DFT results

Crystal, Space group, Functional, Heat of formation [eV atom⁻¹]
triclinic Si2TeO7, "P-1, triclinic", r²SCAN+rVV10, -2.20